First-principles data

BiSbTe3 (No. 5) | r2SCAN (remark: doubtful: the gap is so narrow that the bands may be crossed or inverted) | calculated Eg^dir: 0.484 eV
LiGaAsCl (No. 24), +1% (010) biaxial strain | HSE06@PBE | calculated Eg^dir: 1.909 eV